DFT results

Calculations on Co$_{2}$SiO$_{4}$ (Fd$\bar{3}$m) with a test of r²SCAN+U+rVV10's magnetic order (no splitting calculated) yield a HSE06-calculated average altermagnetic (AM) splitting of opposite-spin bands of 0.000 eV.
With a study of an altermagnet's splitting in HSE06 (with r²SCAN's k-mesh correction), we obtain for NiO(OH) (Cmc2$_{1}$) (remark: from a coarse k-mesh) a HSE06-calculated average altermagnetic (AM) splitting of opposite-spin bands of 0.017 eV.
Calculations on TlCuMnTe2 (Cc) with a study of an altermagnet's splitting in HSE06 (with r²SCAN's k-mesh correction) (remark: from a coarse k-mesh) yield a HSE06-calculated average altermagnetic (AM) splitting of opposite-spin bands of 0.044 eV.
With a test of r²SCAN+U's magnetic order (no splitting calculated), we obtain for orthorhombic CoMoO(PO₄) (Pnnm) a HSE06-calculated average altermagnetic (AM) splitting of opposite-spin bands of 0.000 eV.
Calculations on Co2(PO4)F (P-1) with a test of r²SCAN+U's magnetic order (no splitting calculated) yield a HSE06-calculated average altermagnetic (AM) splitting of opposite-spin bands of 0.000 eV.
With a test of r²SCAN's magnetic order (no splitting calculated), we obtain for LiLaMnTe$_{3}$ (Cmcm) a HSE06-calculated average altermagnetic (AM) splitting of opposite-spin bands of 0.000 eV.
Calculations on AgPbCuMn$_{2}$Te$_{4}$ (Cmc2$_{1}$) with a study of an altermagnet's splitting in HSE06 (with r²SCAN's k-mesh correction) (remark: from a coarse k-mesh) yield a HSE06-calculated average altermagnetic (AM) splitting of opposite-spin bands of 0.034 eV.
Calculations on Mg4Ni2PtO8 (C2/m) with a study of an altermagnet's splitting in HSE06 (with r²SCAN+U's k-mesh correction) (remark: from a coarse k-mesh) yield a HSE06-calculated average altermagnetic (AM) splitting of opposite-spin bands of 0.068 eV.
Calculations on Sr$_{2}$NiH$_{5}$ (Pmn2$_{1}$) with a study of an altermagnet's splitting in HSE06 (with r²SCAN's k-mesh correction) (remark: from a coarse k-mesh) yield a HSE06-calculated average altermagnetic (AM) splitting of opposite-spin bands of 0.049 eV.
With a study of an altermagnet's splitting in HSE06 (with r²SCAN+U's k-mesh correction), we obtain for monoclinic CrTiSiO₅ (C2/c) (remark: from a coarse k-mesh) a HSE06-calculated average altermagnetic (AM) splitting of opposite-spin bands of 0.200 eV.
With a test of r²SCAN+U's magnetic order (no splitting calculated), we obtain for CrO$_{2}$ (P4$_{1}$2$_{1}$2) a HSE06-calculated average altermagnetic (AM) splitting of opposite-spin bands of 0.000 eV.
Calculations on Mn$_{2}$CrBrCl$_{5}$ (Cm) with a test of r²SCAN+U+rVV10's magnetic order (no splitting calculated) yield a HSE06-calculated average altermagnetic (AM) splitting of opposite-spin bands of 0.000 eV.
Calculations on Na3VCl6 (P21/c) with a test of r²SCAN+rVV10's magnetic order (no splitting calculated) yield a HSE06-calculated average altermagnetic (AM) splitting of opposite-spin bands of 0.000 eV.
With a test of r²SCAN+U+rVV10's magnetic order (no splitting calculated), we obtain for Na2MnBr4 (Cmmm) a HSE06-calculated average altermagnetic (AM) splitting of opposite-spin bands of 0.000 eV.
Calculations on MnClF$_{2}$ (I4/mcm) with a test of r²SCAN+U+rVV10's magnetic order (no splitting calculated) yield a HSE06-calculated average altermagnetic (AM) splitting of opposite-spin bands of 0.000 eV.
With a test of r²SCAN+rVV10's magnetic order (no splitting calculated), we obtain for V$_{2}$SI$_{2}$ (I4/mmm) a HSE06-calculated average altermagnetic (AM) splitting of opposite-spin bands of 0.000 eV.
Calculations on brownmillerite-type Ca$_{2}$MnAlO$_{5}$ with a test of r²SCAN+U's magnetic order (no splitting calculated) yield a HSE06-calculated average altermagnetic (AM) splitting of opposite-spin bands of 0.000 eV.
Calculations on NiFe$_{2}$O$_{2}$F$_{4}$ (P4$_{2}$/mnm) with a study of an altermagnet's splitting in HSE06 (with r²SCAN+U's k-mesh correction) yield a HSE06-calculated average altermagnetic (AM) splitting of opposite-spin bands of 0.112 eV.
Calculations on MnFeAsO$_{6}$ (P4$_{2}$nm) with a test of r²SCAN+U's magnetic order (no splitting calculated) yield a HSE06-calculated average altermagnetic (AM) splitting of opposite-spin bands of 0.000 eV.
With a study of an altermagnet's splitting in HSE06 (with r²SCAN+U+rVV10's k-mesh correction), we obtain for Mn(OH)Cl (Pmn2$_{1}$) (remark: from a coarse k-mesh) a HSE06-calculated average altermagnetic (AM) splitting of opposite-spin bands of 0.065 eV.
Calculations on SrReO$_{3}$ (Imma) with HSE yield a HSE06-calculated average altermagnetic (AM) splitting of opposite-spin bands of 0.020 eV.
Calculations on CsCr$_{2}$Cl$_{4}$F$_{3}$ (I4$_{1}$/amd) with a study of an altermagnet's splitting in HSE06 (with r²SCAN+U+rVV10's k-mesh correction) yield a HSE06-calculated average altermagnetic (AM) splitting of opposite-spin bands of 0.038 eV.
With a test of r²SCAN+rVV10's magnetic order (no splitting calculated), we obtain for TlCuMn2Te3 (Amm2) a HSE06-calculated average altermagnetic (AM) splitting of opposite-spin bands of 0.000 eV.
With a study of an altermagnet's splitting in HSE06 (with r²SCAN+rVV10's k-mesh correction), we obtain for CaMn$_{3}$Te$_{4}$ (Fdd2) (remark: from a coarse k-mesh) a HSE06-calculated average altermagnetic (AM) splitting of opposite-spin bands of 0.108 eV.